Calculated properties

Within PBE+D3(BJ), CuAu-ordered Ga0.5Al0.5As (under uniaxial strain of +1% in the [001] direction) is found to have an energy relative to the unstrained cell of 0.546 meV/atom and a uniaxial stress, positive in tension of 0.761 GPa.
Within MACE-MPA-0 (machine-learned potential), TiNbRu2 (No. 123) (under biaxial strain of +2% in the (001) plane) is found to have an energy relative to the unstrained cell of 5.907 meV/atom and a mean in-plane stress, positive in tension of 3.494 GPa.
Within WC, KYS2 (R-3m) (+1.5% uniaxial strain along [11-20]) is found to have an energy relative to the unstrained cell of 1.410 meV/atom and a uniaxial stress, positive in tension of 1.189 GPa.
Within PBEsol, a two-dimensional (2D) nanosheet of germanium monosulfide (under an in-plane biaxial strain of +1.5%) is found to have an energy relative to the unstrained cell of 3.390 meV/atom and a mean in-plane stress, positive in tension of 0.922 N/m.
tetradymite-type Sb2SeTe2 (No. 166) (under uniaxial strain of +2.4% in the [0001] direction) was studied in PBE+D3(BJ), where its energy relative to the unstrained cell equals 1.729 meV/atom and its uniaxial stress, positive in tension equals 0.776 GPa.
In2AlSb3 (No. 156) (under uniaxial strain of -2% in the [11-20] direction) was studied in PET-MAD-S 1.6 (machine-learned potential), where its energy relative to the unstrained cell equals 2.480 meV/atom and its uniaxial stress, positive in tension equals -1.196 GPa.
ordered In0.75Al0.25P (No. 8) (under uniaxial strain of -2.4% in the [001] direction) was studied in r2SCAN, where its energy relative to the unstrained cell equals 4.484 meV/atom and its uniaxial stress, positive in tension equals -2.415 GPa.
cubic zinc sulfide (+2% (001) biaxial strain, out-of-plane dimension fixed) was studied in PBE, where its energy relative to the unstrained cell equals 7.471 meV/atom and its mean in-plane stress, positive in tension equals 2.834 GPa.
sigma-nickel pyrophosphate (+2% (001) biaxial strain, out-of-plane dimension fixed) was studied in PET-OMat-S (machine-learned potential) (remark: not the ground state), where its energy relative to the unstrained cell equals 7.033 meV/atom and its mean in-plane stress, positive in tension equals 4.958 GPa.
tellurium-I (under uniaxial strain of +1.5% in the [11-20] direction) was studied in MACE-MPA-0+D3(BJ) (machine-learned potential) (remark: doubtful: it relaxed to a cell whose proportions differ from the given one's by over 8%), where its energy relative to the unstrained cell equals 0.417 meV/atom and its uniaxial stress, positive in tension equals 0.284 GPa.
SiSn (R3m) (-1% biaxial strain in the (0001) plane) was studied in PET-OMat-S (machine-learned potential), where its energy relative to the unstrained cell equals 1.790 meV/atom and its mean in-plane stress, positive in tension equals -1.054 GPa.
Within PBE, In2GeSiO7 (No. 8) (+3.6% (001) biaxial strain, out-of-plane dimension fixed) is found to have an energy relative to the unstrained cell of 27.20 meV/atom and a mean in-plane stress, positive in tension of 9.142 GPa.
Within PBE, a two-dimensional (2D) nanosheet of ordered PbS0.5Se0.5 (under an in-plane biaxial strain of +2%) is found to have an energy relative to the unstrained cell of 6.080 meV/atom and a mean in-plane stress, positive in tension of 0.954 N/m.
Within MACE-MPA-0 (machine-learned potential), NiAg2Hg (C2/m) (+1.6% biaxial strain in the (100) plane) is found to have an energy relative to the unstrained cell of 3.105 meV/atom and a mean in-plane stress, positive in tension of 1.834 GPa.
Within PET-OMat-S (machine-learned potential), 3R-silver nickelate (No. 166) (under uniaxial strain of -0.8% in the [11-20] direction) is found to have an energy relative to the unstrained cell of 0.199 meV/atom and a uniaxial stress, positive in tension of -0.602 GPa.
Within PBE+D3(BJ), 3R-molybdenum disulfide (under uniaxial strain of +3.6% in the [11-20] direction) is found to have an energy relative to the unstrained cell of 13.14 meV/atom and a uniaxial stress, positive in tension of 6.691 GPa.
Ag2Cu3AuSn2 (No. 6) (under biaxial strain of +1% in the (001) plane) was studied in CHGNet 0.3.0 (machine-learned potential) (remark: doubtful: it relaxed to a cell whose proportions differ from the given one's by over 8%), where its energy relative to the unstrained cell equals 0.815 meV/atom and its mean in-plane stress, positive in tension equals 0.722 GPa.
Within PBE, InGaAl2N4 (No. 156) (under uniaxial strain of +3% in the [0001] direction) is found to have an energy relative to the unstrained cell of 10.33 meV/atom and a uniaxial stress, positive in tension of 9.200 GPa.
Within r2SCAN, TaNbO5 (No. 10) (under biaxial strain of +1.2% in the (001) plane) is found to have an energy relative to the unstrained cell of 0.601 meV/atom and a mean in-plane stress, positive in tension of 0.774 GPa.
Within MACE-MPA-0 (machine-learned potential), Ru4PtCu4Al3 (No. 8) (+2% (001) biaxial strain, out-of-plane dimension fixed) is found to have an energy relative to the unstrained cell of 12.45 meV/atom and a mean in-plane stress, positive in tension of 6.929 GPa.
Within SevenNet-l3i5 (machine-learned potential), YScIn2N4 (No. 139) (under +3% shear between [001] and [100]) is found to have an energy relative to the unstrained cell of 3.216 meV/atom and a shear stress of 2.613 GPa.
Within non-SCC DFTB (tight binding), rutile-type silica (uniaxial [100] strain of +3%, laterally clamped) is found to have an energy relative to the unstrained cell of 11.57 meV/atom and a uniaxial stress, positive in tension of 16.33 GPa.
Zr4TaNbMo2N8 (Fmm2) (+3% biaxial strain in the (001) plane) was studied in PET-MAD-S 1.6 (machine-learned potential), where its energy relative to the unstrained cell equals 33.84 meV/atom and its mean in-plane stress, positive in tension equals 16.03 GPa.
Within PET-OMAD-S (machine-learned potential), Y3ScO6 (No. 146) (under biaxial strain of +0.5% in the (10-10) plane) is found to have an energy relative to the unstrained cell of 0.485 meV/atom and a mean in-plane stress, positive in tension of 1.168 GPa.
Within PBEsol, InGa2AlO6 (No. 146) (under biaxial strain of -2.4% in the (0001) plane) is found to have an energy relative to the unstrained cell of 17.10 meV/atom and a mean in-plane stress, positive in tension of -11.21 GPa.
ST12 germanium (under uniaxial strain of +1.2% in the [110] direction) was studied in CHGNet 0.3.0 (machine-learned potential) (remark: doubtful: it relaxed to a cell whose proportions differ from the given one's by over 8%), where its energy relative to the unstrained cell equals 0.107 meV/atom and its uniaxial stress, positive in tension equals 0.143 GPa.
ScAl2N3 (No. 156) (under biaxial strain of +1% in the (0001) plane) was studied in PBE, where its energy relative to the unstrained cell equals 2.682 meV/atom and its mean in-plane stress, positive in tension equals 3.522 GPa.
La2OSe2 (No. 14) (under biaxial strain of -0.8% in the (001) plane) was studied in PET-MAD-S 1.6 (machine-learned potential), where its energy relative to the unstrained cell equals 1.078 meV/atom and its mean in-plane stress, positive in tension equals -0.909 GPa.
ordered HgSe0.4Te0.6 (No. 160) (under biaxial strain of +1% in the (001) plane) was studied in SevenNet-l3i5 (machine-learned potential), where its energy relative to the unstrained cell equals 1.458 meV/atom and its mean in-plane stress, positive in tension equals 0.669 GPa.
Within SevenNet-0 (machine-learned potential), Ba2SrTi3O9 (No. 25) (under +4.5% shear between [100] and [001]) (remark: doubtful: the cells may differ in a second way, such as a distortion that only some of them made, so their differences needn't come from the stated change) is found to have an energy relative to the unstrained cell of 6.092 meV/atom and a shear stress of 3.527 GPa.
Within PBE, 4H-silicon carbide (under biaxial strain of +2% in the (11-20) plane) is found to have an energy relative to the unstrained cell of 13.48 meV/atom and a mean in-plane stress, positive in tension of 10.07 GPa.
Within SevenNet-0 (machine-learned potential), HfZrNb2O8 (P-4m2) (-1.5% biaxial strain in the (001) plane) is found to have an energy relative to the unstrained cell of 6.484 meV/atom and a mean in-plane stress, positive in tension of -6.171 GPa.